Computed values

Calculations on the (110) surface of TiTaC2 (P4/mmm) (8.8 Å film) with r2SCAN yield a surface energy per unit area of 1.65 J/m².
With MACE-MPA-0 (machine-learned potential), we obtain for AlB3N4 (P-43m) an enthalpy of formation of -1.02 eV per atom.